Compound	Space group	Theory	Mean Bader basin volume (K) [Å³]	Mean Bader basin volume (Sr) [Å³]	Mean Bader basin volume (C) [Å³]	Mean Bader basin volume (O) [Å³]	Mean Bader basin volume (F) [Å³]
KSr(CO3)F	P-6m2	r2SCAN	20.5	16.3	3.5	16.4	19.0